DFT results

With r2SCAN, we obtain for Cu2BeSiS4 in I-42m (remark: signs depend on the cell's orientation) an electrons' part of the Pockels coefficient (r63) of 0.59 pm/V and an electrons' part of the Pockels coefficient (r41) of 0.52 pm/V.
With r2SCAN and r2SCAN+rVV10, we obtain for hexagonal YInSeS in P-6m2 (remark: signs depend on the cell's orientation) an electrons' part of the Pockels coefficient (r22) of -0.66 pm/V.